Simulation summary

We ran PBEsol+D3 on Be2Zn2Te3Se (C2) and found that its mean electron effective mass is 0.20 electron masses.